Computed values

compound & space group & system & method & remark & result \\
\hline
alpha-Al2O3 & R-3c & C on O's site next to La on Al's site, charge -1, spin 1/2, about C1 symmetry, nucleus: Al with 5 O at 1.84 to 2.07 Å and 1 C at 1.91 Å, 1.91 Å from the atom with the most spin & HSE06 hybrid DFT & the isotropic part lacks core polarization & smallest-magnitude principal value of the ²⁷Al hyperfine tensor -34.9 MHz; intermediate-magnitude principal component of A(²⁷Al) -42.2 MHz; ²⁷Al principal hyperfine constant A_ii (largest in magnitude) -42.3 MHz \\
a 2-atom Fe cluster on hydroxylated monoclinic HfO2(-111), with 2.3 terminal OH and 2.3 bridging OH per nm² & - & unreacted with the surface & HSE06+D3(BJ)//r2SCAN+rVV10 & the same calculation in r2SCAN+rVV10 missed its lab check; may include a change of the surface itself & energy of the heaped or upright form relative to the flat-lying form 0.92 eV \\
wurtzite ZnO with 8.33% Cd on the cation sublattice & - & (0001) film at +2% biaxial strain, one quasi-random Zn44Cd4O48 cell, single domain & r2SCAN+rVV10 & this method missed its lab check & piezoelectric modulus d33,f of a laterally clamped film along the surface normal 10.04 pm/V \\
GaN(0001) covered with ¾ Cl per top-layer Ga & - & one impact of a neutral 25 eV Xe atom, incident along the normal, on a line that passes 1.42 Å from Cl 1.8 Å above the top and 0.16 Å from Ga 0.1 Å below the top, slab at 0 K & r2SCAN molecular dynamics & one trajectory, not a mean & max. Xe depth relative to the highest host atom (positive below, negative above) -1.10 Å; r_min(projectile–Cl) over the trajectory 2.30 Å; r_min(projectile–Ga) over the trajectory 2.05 Å; r_min(projectile–N) over the trajectory 2.54 Å; maximum E_recoil over all N atoms of the slab 0.55 eV; maximum E_recoil over all Ga atoms of the slab 4.91 eV \\